Q: What does r²SCAN ΔSCF on r²SCAN+rVV10 geometries give for a C atom (in C2H6N; bonded to 3 H and N; one of 2 alike) of the adsorbed product of the step Hf(NMe2)4 → Hf(NMe2)3* + NMe2* on clean Rh(111) surface (coverage 1.01 per nm²) (remark: not checked against measurements; the product may have lower forms)?
A: The core-level C 1s binding-energy shift (relative to C bonded to 3 H and N in gaseous Hf(NMe2)4, a mean over 8 such atoms, after adding the adsorbate-free surface's work function) is -0.61 eV, the initial-state part of the C 1s shift (relative to C bonded to 3 H and N in gaseous Hf(NMe2)4, a mean over 8 such atoms, after adding the adsorbate-free surface's work function) is 1.87 eV and the final-state (screening) part of the C 1s shift (relative to C bonded to 3 H and N in gaseous Hf(NMe2)4, a mean over 8 such atoms, after adding the adsorbate-free surface's work function) is -2.48 eV.

Q: What does optB88-vdW//rev-vdW-DF2 give for the reaction RuCl4* + B* → RuCl3* + BCl* on Ru(0001) precovered with 23.6 B per nm² (1.02 nm² cell) (remark: the same calculation in rev-vdW-DF2 missed its lab check on clean surfaces' barriers; the surface itself rearranges; a bond is so stretched that an adsorbate may be little more than its pieces; an adsorbed state may be short-lived; the layer has a lower arrangement that the search missed; the barrier may be far too high, as the path may not begin at the reactant's lowest pose; the search may have missed a lower arrangement of the layer; the barrier may be far too high, as the top wasn't joined to the reactant; the barrier may be too low, as DFT didn't follow the whole path; no saddle, as the path falls straight to the products)?
A: The barrier along the proposed path, relative to the separately adsorbed reactants is 0.64 eV.

Q: What does DFT (r2SCAN) give for an In atom (bonded to 6 O; 2.52 Å from the defect) at an O vacancy (charge +2; the missing O was bonded to 1 In and 3 Ga; nearest metals Ga at 2.1 Å, Ga at 2.2 Å, Ga at 2.3 Å, In at 2.5 Å and Ga at 3.1 Å) in amorphous phase of In-Ga-Zn-O with 1:4:1 cation stoichiometry (remark: not checked against measurements; a learned potential made the glass; includes a lasting rearrangement of the glass; without the cell's charged background, about 0.2 eV higher per unit of positive charge; with the core hole its sign may differ)?
A: The initial-state In 1s core-level binding energy shift relative to the In average in the defect-free film is 0.07 eV and the In 1s binding energy shift in the initial-state approximation, relative to the same atom without the defect is -0.07 eV.

Q: What does DFT (r2SCAN) give for an O atom (bonded to 2 In and 2 Zn; 3.74 Å from the defect) at an O vacancy with one H 2.2 Å away (charge -1; as H on metal; the missing O was bonded to 1 Ga and 2 Zn; the metals nearest to the vacant site are In at 1.6 Å, In at 1.8 Å, Ga at 2.5 Å, Zn at 2.6 Å and Zn at 3.2 Å) in amorphous In-Ga-Zn oxide (In:Ga:Zn = 2:1:3) (remark: not checked against measurements; a learned potential made the glass; the structure isn't a minimum in HSE06; metals trap two of the electrons, and in HSE06 such forms are almost never as stable as charge +1; includes a lasting rearrangement of the glass; without the cell's charged background, about 0.2 eV higher per unit of positive charge; with the core hole its sign may differ)?
A: The initial-state O 1s core-level binding energy shift relative to the O average in the defect-free film is -0.25 eV and the O 1s binding energy shift in the initial-state approximation, relative to the same atom without the defect is -0.09 eV.

Task: estimate the r²SCAN+rVV10//rev-vdW-DF2 result for scission of surface-bound CCCC into surface-bound CCC and a carbon adatom on the Al/Co termination of CoAl(110) (remark: not checked against measurements; the energy of spin polarization is rev-vdW-DF2's; the program warned about an electronic state; the slab's lower magnetic state isn't used).
Answer: ΔE_rxn (species adsorbed separately) -0.10 eV

Task: estimate the DD-PBE0 on HSE06 geometries result for S on Si's site next to Sb on Si's site in diamond cubic Si [Fd-3m] (charge 0, spin 1/2, about C3v symmetry, nucleus: Si with 4 Si at 2.34 to 2.36 Å, 5.83 Å from the atom with the most spin, mean of 3 alike) (remark: the cell is far too small for this state).
Answer: site spin magnetisation (Voronoi-cell integration) 0.005 electrons

Q: What does DFT (r2SCAN) give for vacancy-assisted La migration in NbSi2 (niobium disilicide) [P6222] (on Si's site, paired with a vacancy of Si)?
A: The Bader atomic charge of lanthanum in the transition-state configuration is 0.67 e, the transition-state lanthanum magnetic moment is 0 μ_B, the transition-state relaxation volume is 16.5 Å3, the closest La-Nb contact in the saddle-point configuration is 2.73 angstrom and the closest La-Si contact in the saddle-point configuration is 2.78 angstrom.

Q: What does B3LYP-D4/C-PCM give for the first transition state in the aqueous cleavage of the Si-H bond of SiH3-H by HF2⁻ with NH4⁺ (3 further explicit waters, etchant at 1 mol/L, its parts already together, associative path; at this point: Si-F forms and 2 H transfers)?
A: The internuclear distance of the scissile Si–H bond to the leaving group is 1.482 angstrom, the imag. freq. (abs. value) is 163 cm⁻¹, the r(Si–F, forming) is 2.154 angstrom and the bond angle between the attacking and departing groups is 81 degrees.

Q: What does DFT (r2SCAN) give for an O atom (bonded to 1 Ga and 2 Zn; 3.11 Å from the defect) at an O vacancy (charge +2; the missing O was bonded to 3 Ga; nearest metals Ga at 1.9 Å, Ga at 2.1 Å, Ga at 2.4 Å, Ga at 3.3 Å and Ga at 3.3 Å) in amorphous phase of In-Ga-Zn-O with 1:3:2 cation stoichiometry (remark: not checked against measurements; a learned potential made the glass; includes a lasting rearrangement of the glass; without the cell's charged background, about 0.2 eV higher per unit of positive charge; with the core hole its sign may differ)?
A: The initial-state O 1s core-level binding energy shift relative to the O average in the defect-free film is -0.36 eV and the O 1s binding energy shift in the initial-state approximation, relative to the same atom without the defect is -0.21 eV.

Task: estimate the DFT (r2SCAN) result for an O atom (bonded to 2 In and 2 Zn; 3.34 Å from the defect) at an O vacancy with one H 3.0 Å away (charge -1; as H on metal; the missing O was bonded to 1 Ga and 2 Zn; the metals nearest to the vacant site are Ga at 1.6 Å, Zn at 1.7 Å, Zn at 2.0 Å, Zn at 3.0 Å and Zn at 3.2 Å) in amorphous phase of In-Ga-Zn-O with 5:1:3 cation stoichiometry (remark: not checked against measurements; a learned potential made the glass; it may ionize in a larger cell; metals trap two of the electrons, and in HSE06 such forms are almost never as stable as charge +1; without the cell's charged background, about 0.2 eV higher per unit of positive charge; with the core hole its sign may differ).
Answer: initial-state O 1s core-level binding energy shift relative to the O average in the defect-free film -0.12 eV and O 1s binding energy shift in the initial-state approximation, relative to the same atom without the defect -0.14 eV

Task: estimate the r²SCAN+rVV10 result for wurtzite ZnO with Li on 8.33% of the cation sites and Y on 8.33% of the cation sites (stress-free, one quasi-random Zn40Li4Y4O48 cell).
Answer: (Z*_11 + Z*_22)/2 of Zn, mean, with axis 3 along c 2.06 e, average cc component of the Born effective charge tensor of Zn 2.10 e, (Z*_11 + Z*_22)/2 of Li, mean, with axis 3 along c 1.04 e, average cc component of the Born effective charge tensor of Li 1.07 e, (Z*_11 + Z*_22)/2 of Y, mean, with axis 3 along c 3.43 e and average cc component of the Born effective charge tensor of Y 3.61 e

Task: estimate the DFT-LDA result for Zn0.67Mg0.33O:Na (layered hexagonal, planarity enforced, Na = 8.33% of cations, compensating V_O = 4.17% of O sites) (stress-free, one quasi-random Zn28Mg16Na4O46 cell) (remark: not checked against measurements).
Answer: relative energy (wurtzite phase = 0) 39.0 meV per formula unit

Q: What does RPBE on rescaled r²SCAN geometries give for a freestanding 0.42-nm-diameter nanowire oriented along the [001] direction of ZrSi2 (zirconium disilicide) [Cmcm] (3 atoms per repeat, as ZrSi2) (remark: another spin state competes)?
A: The largest atomic moment, m_max is 0.73 μ_B, the minimum atomic magnetic moment m_min (negative when opposite to the largest moment) is -0.01 μ_B and the summed site magnetic moments Σm_i per 3-atom cell is 0.73 μ_B.

Q: What does DFT (r2SCAN) give for the point defect Os_i in MoSi2 (molybdenum disilicide) [I4/mmm]?
A: The net Bader charge of osmium is -3.06 e, the Os magnetic moment is 0.22 μ_B, the relaxation volume is 29.5 Å3, the closest Os-Si contact is 2.18 angstrom and the closest Os-Mo contact is 2.67 angstrom.

Task: estimate the DFT (r2SCAN) result for an O atom (bonded to 3 Ga; 2.57 Å from the defect) at an O vacancy holding one H (charge -1; as H on metal; the missing O was bonded to 2 Ga and 1 Zn; nearest metals Ga at 1.4 Å, Ga at 1.8 Å, Zn at 2.8 Å, Ga at 3.2 Å and Ga at 3.3 Å) in amorphous gallium zinc oxide with an atomic Ga:Zn ratio of 5:1 (remark: such values missed their lab check; a learned potential made the glass; metals trap two of the electrons).
Answer: NQCC C_Q for ¹⁷O 6.44 MHz and quadrupole asymmetry parameter η 0.07

Q: What does HISS + transition-state theory with r²SCAN prefactors give for interstitial H in non-crystalline In-Sn oxide of metal ratio In:Sn = 5:1 (155-atom sample no. 2) (remark: a learned potential made the glass; the activation energy is too high, to judge by measurements on In-Ga-Zn oxides)?
A: The activation energy E_a for diffusion of the defect with charge +1 between 100 and 400 °C is 1.39 eV and the log10 of the pre-exponential factor of the diffusion coefficient in cm²/s, q = +1, from 100 to 400 °C is -2.0.

Task: estimate the PBE0-D3(BJ)//ωB97X-D3(BJ) result for the gas-phase oxidative addition Ir(CH2CHCH2)(CO)2 + CH3CH2I → Ir(CH2CHCH2)(C2H5)I(CO)2 (remark: the same calculation in ωB97M-V missed its lab check on activation energies; backside and radical paths weren't searched).
Answer: H(TS) − H(separated reactants) at 298 K on the singlet (S = 0) surface 129.3 kJ/mol

Q: What does DFT (r2SCAN) give for Bi on Re's site at the I2 stacking fault on (0001) in Re [P63/mmc] (remark: this method missed its lab check; the reference site may not be converged)?
A: The Δγ per 1% of sites (dilute random solution estimate) is -3.6 mJ/m².

Q: What does HSE06 on r²SCAN geometries give for a Zn atom (bonded to 4 O at 1.92 to 2.09 Å) in amorphous indium zinc oxide with an atomic In:Zn ratio of 1:1 (defect-free, quenched sample 7) (remark: such values missed their lab check; a learned potential made the glass; the sign means little, as η is near 1)?
A: The C_Q (e²qQ/h) of ⁶⁷Zn is -23.4 MHz.

Q: What does ωB97M-V/SMD//B3LYP-D4 give for the reaction Ge(GeH3)(OH)F-GeH3 + H2O (Ge-Ge cleavage, aqueous, Ge cluster model) (3 further explicit waters, in pure water, associative path) (remark: this method missed its lab check)?
A: The ΔE_el(separated reactants → reactant complex) is -34.9 kJ/mol, the electronic energy of TS1 (Ge–O bond formation and 2 H transfers) relative to the separated reactants is 26.3 kJ/mol, the ΔE_elec of the first intermediate (adduct) vs. separated reactants is 14.3 kJ/mol, the ΔE_el(TS2, Ge–Ge cleavage) vs. separated reactants is 90.2 kJ/mol, the E_el(INT2, bond cleaved, new group on the center) − E_el(separated reactants) is 86.9 kJ/mol and the electronic energy of the third transition state (hydrogen transfer) with respect to the separated reactants is 91.1 kJ/mol.

Q: What does rev-vdW-DF2 give for the reaction Hdmap* → dmap* + H* on Al/Cu-terminated η2-CuAl(001) (axes b < c < a) (Hdmap: 1-dimethylamino-2-propanol, dmap: 1-dimethylamino-2-propoxide)?
A: The O-H bond length in the transition state (breaking bond) is 1.26 angstrom, the magnitude of the imaginary vibrational wavenumber at the saddle point, slab kept rigid is 1339 cm⁻¹, the net adsorbate charge at the transition state from Bader analysis is -0.86 e and the ZPE correction to E_a,fwd is -0.17 eV.

Task: estimate the ωB97X-D3(BJ) result for the reactant complex of the gas-phase protolysis Ru(acac)2(CO)2 + N2H4 → Ru(NH2NH)(acac)(CO)2 + Hacac (singlet; Hacac: acetylacetone (enol), acac: acetylacetonate).
Answer: H–O distance (bond formed in the reaction) 1.71 angstrom and Mayer bond order of the new H–O bond made by the reaction 0.09

Task: estimate the transition-state theory on rev-vdW-DF2 result for an isolated Au adatom on the bare RuAl(110) surface (remark: the same calculation in r2SCAN+rVV10 missed its lab check on barriers).
Answer: jump rate per path along the easiest diffusion direction at 25 °C 1.5e+08 s⁻¹, jump rate per path along the easiest diffusion direction at 100 °C 9e+08 s⁻¹, jump rate per path along the easiest diffusion direction at 250 °C 6.9e+09 s⁻¹ and jump rate per path along the easiest diffusion direction at 400 °C 2.1e+10 s⁻¹

Q: What does r²SCAN molecular dynamics give for the recoil ejection of H from the surface of initially bare Ge(100), with buckled dimers (p(2×2)), then modified (added HCl: 4.7 per nm²) (kick along the outward normal to the H atom, which has 1 H-Ge bond to the surface and lies 0.50 Å below the highest atom, 1.28 nm² cell at 0 K) (remark: this method missed its lab check on differences between elements' cohesive energies)?
A: The recoil energy at the ejection threshold is 3.29 eV and the recoil threshold energy normalised by the frozen-atom removal energy is 1.01.

Task: estimate the DFT (r2SCAN) result for an H on metal at an O vacancy holding one H (charge +1) in am-Ga2O3 (remark: such values missed their lab check, which had only other elements; a learned potential made the glass; some sites include a lasting rearrangement of the glass).
Answer: mean magnitude of the ²H quadrupolar coupling constant C_Q over 24 sites 0.074 MHz, ²H nuclear quadrupole coupling constant C_Q (absolute value, minimum over 24 sites) 0.050 MHz, maximum magnitude of the ²H quadrupolar coupling constant C_Q over 24 sites 0.094 MHz, 1σ width of the distribution of ²H quadrupolar coupling (C_Q) magnitudes over 24 sites 0.011 MHz, magnitude of the ²H quadrupole coupling constant C_Q (e²qQ/h), mean of 8 sites bonded to 1 Ga 0.078 MHz and magnitude of the ²H quadrupole coupling constant C_Q (e²qQ/h), mean of 15 sites bonded to 2 Ga 0.072 MHz

Q: What does r²SCAN+rVV10 give for the (0001) facet of MoSe2 (molybdenum diselenide) [P63/mmc] (2H polytype, 26.2 Å slab, relaxed in the 1×1 cell, cut between atomic planes 3.24 Å apart, with Se outermost on both sides, for the outermost Se atom)?
A: The atomic displacement along the outward surface normal from the bulk-truncated position is 0.00 angstrom, the lateral atomic relaxation from the bulk-truncated position is 0.00 angstrom, the Bader charge is -0.52 e and the closest Se-Mo contact is 2.528 angstrom.

Q: What does DFT (r2SCAN) give for an O atom (bonded to 1 In and 2 Ga; 2.58 Å from the defect) at an O vacancy with one H 2.3 Å away (charge -1; as H on metal; the missing O was bonded to 2 In and 1 Ga; the metals nearest to the vacant site are Ga at 1.4 Å, In at 1.8 Å, In at 2.2 Å, Ga at 3.3 Å and Zn at 3.5 Å) in amorphous InGaZnO4 (cooled at 3 K/ps) (remark: such values missed their lab check; a learned potential made the glass; metals trap two of the electrons, and in HSE06 such forms are almost never as stable as charge +1)?
A: The NQCC C_Q for ¹⁷O is 6.35 MHz and the quadrupole asymmetry parameter η is 0.18.

Q: What does DFT (PBEsol) give for ZrO2 (polar orthorhombic, No. 29) doped with Sc and W on 12.5% and 6.25% of the cation sites respectively (stress-free, one quasi-random Zr26Sc4W2O64 cell, uniform polarization reversal with the polar and spacer layers swapping roles) (remark: not checked against measurements)?
A: The energy difference between the reversed and initial states at fixed dopant positions is -2.0 meV per formula unit and the ferroelectric polarization P_s along c, half of the total reversal 2P_s is 49.9 μC/cm2.

Task: estimate the finite-field PBEsol result for those unreacted N-H bonds that were held in place (4 per cell) around the step N-H* + HfCl4 → N-HfCl3* + HCl on AlN(10-10), with one NH2 on each top Al and one H on each top N (0.9 nm² cell) (remark: not checked against measurements; each bond is taken as a local mode).
Answer: sum of the infrared intensities of their stretching vibrations before the step, for light polarized along the surface normal 92 km/mol

Q: What does LAK with a full core hole on r²SCAN geometries give for an O atom (neighbours Zn at 1.93 Å (which has 4 O), Zn at 2.12 Å (4 O), In at 2.12 Å (5 O), In at 2.24 Å (6 O)) in amorphous indium zinc oxide with an atomic In:Zn ratio of 2:1 (defect-free, quenched sample 6, 1 eV broadening, energy scale calibrated to ZnO's measured peak) (remark: such values missed their lab check; a learned potential made the glass)?
A: The oxygen K-edge XAS onset (0.25 Mb cross-section threshold) is 531.66 eV, the E_centroid (O K-edge XAS, 528–548 eV) is 538.40 eV, the E_peak (O K-edge XAS, peak 1 of 2) is 533.8 eV and the O K-edge photoabsorption peak location (no. 2 of 2) is 536.8 eV.

Q: What does r²SCAN+rVV10//rev-vdW-DF2 give for the surface reaction Ir(acetylacetonate)* + O* → Ir(CH3C(O)CHC(CH2)O)* + OH* on Ir(100) (acac: acetylacetonate) (remark: this method puts whole depositions too far uphill)?
A: The ΔE_rxn (species adsorbed separately) is -0.67 eV.

Q: What does DD-RSH-CAM give for the point defect As_i in orthorhombic antimony triselenide [Pnma]?
A: The As–Se nearest-neighbour bond length for charge +3 is 2.33 angstrom, the As–Se nearest-neighbour bond length for charge +1 is 2.38 angstrom, the As–Se nearest-neighbour bond length for charge -1 is 2.32 angstrom and the As–Se nearest-neighbour bond length for charge -3 is 2.47 angstrom.